DFT results

optB88-vdW on rev-vdW-DF2 geometries gives an ordered monolayer of the carboxylic acid C12H25NO2 (R-COOH → RCOO* + ½ H2, R = 11-aminoundecyl) on pristine Cu(111) (3.64 molecules per nm², 1 per cell) (remark: not checked against measurements; noisy by about 0.05 eV) a substrate work function before coating of 5.08 eV.